Computed values

r²SCAN run on Ba2AsVO6 [P4/mmm] finished: maximum local spin moment = 0.475 μB
PET-MAD-S 1.6 (machine-learned potential) run on ordered W0.5Mo0.5N [C2/m], +1.6% uniaxial deformation along [010] finished: volume = 10.1 A^3/atom